At the r2SCAN level, the (001) surface of gamma-TeO2 (P212121) (ending in O over Te) shows a theoretical energy gap at the surface of 3.49 eV.

According to r2SCAN+U, Mn2Si(P2O7)2 (001) (C2/c) (O termination above O and P) has a theoretical energy gap at the surface of 3.36 eV.

According to r2SCAN, SrHf4(AsO4)6 (01-12) (R-3) (As termination above O) has a theoretical energy gap at the surface of 4.02 eV.

According to r2SCAN, potassium neodymium tungstate (11-1) (C2/m) (O termination above O, O and WO2) (remark: 4f levels left out) has a theoretical energy gap at the surface of 3.83 eV.